First-principles data

Compound; Symmetry; Theory; Result; experiment
ordered Ba0.75Sr0.25TiO3(211); No. 107; DFT-r2SCAN; specific surface energy 1.03 J/m2; -
Pd16AlBi7; P4/mmm; DFT-r2SCAN; formation energy per atom -0.27 eV per atom; -
Hf3Ni2Ge3; No. 63; DFT-r2SCAN; formation energy per atom -0.74 eV per atom; -
InGa4As5; P21; G0W0 from r2SCAN (with r2SCAN's spin-orbit coupling added); "calculated direct bandgap Eg,dir (G0W0 with SOC) 1.15 eV; calculated minimum direct gap minus fundamental gap from G0W0 with spin-orbit coupling 0.00 eV"; -
V9Mn8Fe2; R3; DFT-r2SCAN; "ρ 6.70 g/cc; E_hull (compound itself excluded from the hull) 18 meV atom⁻¹; atomization energy per atom 4.26 eV per atom; DOS(EF) 0.56 per eV per atom"; -
ScTiSb; P4/nmm; DFT-r2SCAN; formation energy per atom -0.81 eV per atom; -
La5InN4; P63/mmc; DFT-r2SCAN; magnetic moment 0.00 μB/atom; -
Na2W3S4; No. 148; DFT-r2SCAN; formation energy per atom -0.77 eV per atom; -
germanium(IV) sulfide; No. 227; r2SCAN+rVV10; "ρ 3.93 g/cc; E_hull (compound itself excluded from the hull) 126 meV atom⁻¹; atomization energy per atom 3.68 eV per atom"; GeS2 (phase not stated): density = 2.9 g/cm³, cohesive energy = 3.63 eV per atom (heats of formation)
ScIrTe(100); No. 216; DFT-r2SCAN; specific surface energy 1.30 J/m2; -
Na2Y2B2TeO10; No. 14; DFT-HSE06; calculated E_gap 5.03 eV; -
CoZn3; No. 139; r2SCAN+rVV10; magnetic moment 0.26 μB/atom; -